crystal  symmetry  method  result
CsSbCl4  C2/m  r2SCAN+rVV10  energy separation ΔE to the next valence band 0.05 eV
CuScZrSe₄  Imma, orthorhombic  hybrid DFT (HSE06)  calculated band gap Eg 0.42 eV
Li2LaAtO6  R-3  DFT (r2SCAN)  mean Li Bader volume 3.0 Å^3; mean La Bader volume 19.7 Å^3; mean At Bader volume 11.1 Å^3; mean O Bader volume 16.1 Å^3
Ca₄Pd₃Au  Pmm2, orthorhombic  DFT (r2SCAN)  incompressibility 54 GPa
Ba₄Ga₂Te₂S₅  P4/mbm, tetragonal  r2SCAN+rVV10  occupied Te 5s band center relative to the valence band maximum -10.17 eV; per-atom electron population of the occupied Te(5p) states 4.6; occupied Te 5p band center relative to the valence band maximum -1.66 eV; per-atom electron population of the occupied S(3p) states 5.2; occupied S 3p band center relative to the valence band maximum -1.74 eV
NaSiP  Cmcm, orthorhombic  DFT (r2SCAN)  absorptive part of the interband relative permittivity at 0.5 eV 23; absorptive part of the interband relative permittivity at 0.75 eV 6.6; absorptive part of the interband relative permittivity at 1 eV 1.9; absorptive part of the interband relative permittivity at 1.25 eV 1.2; absorptive part of the interband relative permittivity at 1.5 eV 0.76; absorptive part of the interband relative permittivity at 2 eV 1.3
Rb₂TiCl₄F₂  C2/m, monoclinic  r2SCAN+rVV10  per-atom electron population of the occupied F(2p) states 5.5; occupied F 2p band center relative to the valence band maximum -3.48 eV
BaMgSiS₄  P2₁/m, monoclinic  DFT (r2SCAN)  mean Ba Bader volume 27.1 Å^3; mean Mg Bader volume 6.4 Å^3; mean Si Bader volume 5.5 Å^3; mean S Bader volume 32.0 Å^3
MgCoCl₄·8H₂O  P1̄, triclinic  r2SCAN+U+rVV10  nearest-neighbour O–H distance 0.97 Å; nearest-neighbour Co–O distance 2.04 Å; nearest-neighbour Mg–O distance 2.05 Å; nearest-neighbour H–Cl distance 2.14 Å
Ti₂Ta₄C₃S₃  C2/c, monoclinic  DFT (r2SCAN)  ωp 4.39 eV; root-mean-square Fermi velocity 5.72 ×10⁵ m/s; interconnect figure of merit ρλ 15.2 ×10⁻¹⁶ Ω m²; plasma frequency along the direction where it is lowest 3.00 eV; maximum plasma frequency 4.97 eV; figure of merit ρλ along the optimal transport axis 12.1 ×10⁻¹⁶ Ω m²
Ca₃InP₃  Pnma, orthorhombic  DFT (r2SCAN)  mean Ca Bader volume 14.4 Å^3; mean In Bader volume 20.3 Å^3; mean P Bader volume 35.2 Å^3
Sr₂V₃O₉  P2₁/c, monoclinic  r2SCAN+U  V/N 13.2 Å3/atom
ScHf₅Zr₃  P6₃/mcm, hexagonal  DFT (r2SCAN)  ωp 3.07 eV; root-mean-square Fermi velocity 3.86 ×10⁵ m/s; interconnect figure of merit ρλ 22.5 ×10⁻¹⁶ Ω m²; plasma frequency along the direction where it is lowest 2.63 eV; maximum plasma frequency 3.80 eV; figure of merit ρλ along the optimal transport axis 17.4 ×10⁻¹⁶ Ω m²
Ba₃Pd₂Ag₇  R3̄m, rhombohedral  DFT (r2SCAN)  nearest-neighbour Pd–Ag distance 2.79 Å; shortest Ag–Ag bond length 2.90 Å; nearest-neighbour Ba–Pd distance 3.36 Å; nearest-neighbour Ba–Ag distance 3.41 Å
cubic perovskite SrPdH₃  -  DFT (r2SCAN)  absorptive part of the interband relative permittivity at 3 eV 3.1; absorptive part of the interband relative permittivity at 5 eV 2.4
C₁₄H₁₉CrNO₂S₂  P1̄, triclinic  r2SCAN with spin–orbit coupling  valence-band spin splitting 0.00 meV; valence-band spin-splitting coefficient α 0.00 eV Å; magnitude of the conduction-band spin splitting 0.00 meV; conduction-band spin-splitting coefficient α 0.00 eV Å